DFT results

The (11-20) surface of W2TiSiC4 [P3m1] (8.0 Å film) was studied in DFT-LDA, where its valence band maximum below the vacuum level equals 4.61 eV.
Within r2SCAN+D3(BJ), Ta substituting for V in NbVS5 [P21/m] (1 in 4) (remark: doubtful: the cells may be in different spin or electronic states, so their differences needn't come from the stated change) is found to have an average distance from the dopant site to its 6 nearest neighbors of 2.447 Å and a relative change in volume per atom of 3.485 %.
A sheet of SnGeSe3 [P21/c] (2 layers) was studied in hybrid DFT (HSE06), where its calculated direct band gap equals 1.667 eV.
Within hybrid DFT (HSE06), the TlSbO4 (0 1 0) surface [Cmmm] (10.8 Å thick film) is found to have an EA of 6.88 eV.
the Ti2Pt3Cu3 (10-10) surface [R32] (4.0 Å thick film) was studied in DFT (PBEsol), where its calculated electronic band gap equals 0.00 eV.
Within r2SCAN+D3(BJ), LuSc5IrO12 [P1] is found to have a formation enthalpy of -3.24 eV/atom.
Neutral Y_Zn in Y2Co2Zn [P4/mbm] (30-atom host supercell) was studied in PBEsol+DMFT, where its largest long-lived d-shell local moment in the paramagnetic state equals 0.236 μB and its largest instantaneous d-electron local moment equals 1.424 μB.
Neutral Bi_Te (next to 1 Bi, 1 Ge and 2 Sb) in GeBiSbTe4 [P2] (28-atom host supercell) was studied in hybrid DFT (HSE06), where its calculated electronic gap between occupied and empty levels equals 0.000 eV.